{"compound": "CrMn₂K₂O₆", "space_group": "C2", "method": "r2SCAN+U", "mean net atomic charge of K from Bader analysis [e]": 0.85, "mean net atomic charge of Mn from Bader analysis [e]": 1.88, "mean net atomic charge of Cr from Bader analysis [e]": 1.84, "mean net atomic charge of O from Bader analysis [e]": -1.22}
{"compound": "Ca2AgAuP2", "space_group": "P-6m2", "method": "r2SCAN", "mean net atomic charge of Ca from Bader analysis [e]": 1.47, "mean net atomic charge of Ag from Bader analysis [e]": -0.24, "mean net atomic charge of Au from Bader analysis [e]": -0.66, "mean net atomic charge of P from Bader analysis [e]": -1.02}
{"compound": "Ir₃Mn", "space_group": "Pm3̄m", "method": "r2SCAN", "mean net atomic charge of Mn from Bader analysis [e]": 1.03, "mean net atomic charge of Ir from Bader analysis [e]": -0.34}
{"compound": "ScFeSr₂AsO₃", "space_group": "P4/nmm", "method": "r2SCAN", "mean net atomic charge of Sr from Bader analysis [e]": 1.55, "mean net atomic charge of Fe from Bader analysis [e]": 0.52, "mean net atomic charge of Sc from Bader analysis [e]": 2.00, "mean net atomic charge of As from Bader analysis [e]": -1.25, "mean net atomic charge of O from Bader analysis [e]": -1.46}
{"compound": "SrB₂O₄", "space_group": "P2₁/c", "method": "r2SCAN", "mean net atomic charge of Sr from Bader analysis [e]": 1.67, "mean net atomic charge of B from Bader analysis [e]": 2.42, "mean net atomic charge of O from Bader analysis [e]": -1.63}
{"compound": "TcSnF₆", "space_group": "R3̄", "method": "r2SCAN", "mean net atomic charge of Sn from Bader analysis [e]": 1.76, "mean net atomic charge of Tc from Bader analysis [e]": 2.42, "mean net atomic charge of F from Bader analysis [e]": -0.70}
{"compound": "RbLiCmO3", "space_group": "Cmcm", "method": "r2SCAN", "mean net atomic charge of Rb from Bader analysis [e]": 0.84, "mean net atomic charge of Li from Bader analysis [e]": 0.87, "average Bader charge of Cm [e]": 2.19, "mean net atomic charge of O from Bader analysis [e]": -1.30}
{"compound": "PbCa₂BaI₈", "space_group": "P2/m", "method": "r2SCAN+rVV10", "mean net atomic charge of Ba from Bader analysis [e]": 1.51, "mean net atomic charge of Ca from Bader analysis [e]": 1.54, "mean net atomic charge of Pb from Bader analysis [e]": 1.05, "mean net atomic charge of I from Bader analysis [e]": -0.70}
{"compound": "AlSc₃O", "space_group": "Pm3̄m", "method": "r2SCAN", "mean net atomic charge of Sc from Bader analysis [e]": 1.30, "mean net atomic charge of Al from Bader analysis [e]": -2.31, "mean net atomic charge of O from Bader analysis [e]": -1.60}
{"compound": "AlPdY₂", "space_group": "P4/mmm", "method": "r2SCAN", "mean net atomic charge of Y from Bader analysis [e]": 1.54, "mean net atomic charge of Pd from Bader analysis [e]": -1.75, "mean net atomic charge of Al from Bader analysis [e]": -1.32}
{"compound": "Sc5Zn2Sb", "space_group": "I4/mcm", "method": "r2SCAN", "mean net atomic charge of Sc from Bader analysis [e]": 1.31, "mean net atomic charge of Zn from Bader analysis [e]": -2.01, "mean net atomic charge of Sb from Bader analysis [e]": -2.22}
{"compound": "BiY₂K₃O₆", "space_group": "C2/m", "method": "r2SCAN", "mean net atomic charge of K from Bader analysis [e]": 0.81, "mean net atomic charge of Y from Bader analysis [e]": 2.17, "mean net atomic charge of Bi from Bader analysis [e]": 1.76, "mean net atomic charge of O from Bader analysis [e]": -1.42}
{"compound": "La5Cu6O4S7", "space_group": "Imma", "method": "r2SCAN", "mean net atomic charge of La from Bader analysis [e]": 2.03, "mean net atomic charge of Cu from Bader analysis [e]": 0.45, "mean net atomic charge of O from Bader analysis [e]": -1.34, "mean net atomic charge of S from Bader analysis [e]": -1.07}
{"compound": "CaB₁₂Cl₁₂", "space_group": "C2/c", "method": "r2SCAN+rVV10", "mean net atomic charge of Ca from Bader analysis [e]": 1.66, "mean net atomic charge of B from Bader analysis [e]": 0.57, "mean net atomic charge of Cl from Bader analysis [e]": -0.71}
{"compound": "Cu2SeCl2", "space_group": "C2/c", "method": "r2SCAN", "mean net atomic charge of Cu from Bader analysis [e]": 0.74, "mean net atomic charge of Se from Bader analysis [e]": -0.31, "mean net atomic charge of Cl from Bader analysis [e]": -0.58}
{"compound": "Ga₂Au₃Rb", "space_group": "Pnma", "method": "r2SCAN", "mean net atomic charge of Rb from Bader analysis [e]": 0.78, "mean net atomic charge of Au from Bader analysis [e]": -0.65, "mean net atomic charge of Ga from Bader analysis [e]": 0.58}